Simulation summary

r2SCAN+rVV10 predicts that titanium niobium sulfide (TiNb$_2$S$_6$) [C2/m] has a layer strain when freed of 0.0 %, a layer spacing in the crystal of 5.86 Å and a shortest contact between layers of 3.45 Å.
r2SCAN predicts that the (0001) face of Sc$_{10}$Ge$_6$C [P$\bar{3}$1m] (terminated by 3 Ge over 3 Sc and, on the other side, terminated by 2 Sc over 3 Ge) has a mean surface energy of 1.33 J/m² and a mean tensile surface stress averaged over directions of 0.0 N/m.